Q: What does r2SCAN+rVV10 give for BrGeHO (P$\bar{1}$)?
A: The E$_{form}$ is -0.93 eV/atom.

Task: estimate the Boltzmann equation in r2SCAN result for Ge$_2$LaO$_7$Sc (C2).
Answer: off-diagonal share of the lattice thermal conductivity at 300 K from r2SCAN Boltzmann transport 9.09 %, κ$_{ph}$ anisotropy ratio (max/min, 300 K, r2SCAN-BTE) 1.59, r2SCAN BTE phonon thermal conductivity κ$_{ph}$ in the direction of poorest heat conduction at 300 K 2.99 W/(m K), average phonon linewidth-to-frequency ratio at 300 K from the Boltzmann transport equation with r2SCAN 2.28 % and average κ$_L$ (r2SCAN, 300 K) 3.83 W/(m K)

Q: What does r²SCAN give for AlCr$_8$Ta$_3$ (P3m1)?
A: The total magnetic moment per atom is 0.00 μB/atom.

Task: estimate the the Boltzmann equation for a metal (r2SCAN, scaled by Ziman's formula, with PBEsol's spin-orbit correction) result for HfN$_2$Ti (R$\bar{3}$m).
Answer: phonon-limited resistivity at 77 K from the Ziman formula (r2SCAN, including any spin-orbit correction) 2.45 μΩ-cm

Task: estimate the HSE06 result for NaNd$_5$Se$_8$ (I$\bar{4}$) (remark: 4f levels left out).
Answer: computed E$_g$^dir 2.33 eV and bandgap calculated with spin–orbit coupling (SOC) 2.16 eV

Q: What does r²SCAN give for VNi15Al4 (P4/mmm)?
A: The mass per unit volume is 7.90 g cm⁻³, the ΔE vs. competing phases is 0 meV/atom, the cohesive energy per atom is 4.84 eV/atom and the DOS at the Fermi level is 0.49 per eV per atom.

Q: What does the Boltzmann equation for a metal (r2SCAN, scaled by Ziman's formula, with PBEsol's spin-orbit correction) give for COs$_2$SiTh (Cmcm)?
A: The phonon-limited resistivity at 77 K from the Ziman formula (r2SCAN, including any spin-orbit correction) is 8.66 μΩ-cm.

Q: What does r2SCAN+U give for BaC$_4$Ce$_2$FNaO$_{12}$ (P6$_3$/mmc)?
A: The bulk modulus B is 84 GPa.